First-principles data

According to HSEsol, Sc3CuS3TeSe in P-6 (remark: doubtful: it includes the strain energy of another functional's geometry) has an alloy formation enthalpy from the P-62m parent compounds Sc3CuS3Se2 and Sc3CuS3Te2 of -3.785 meV per atom.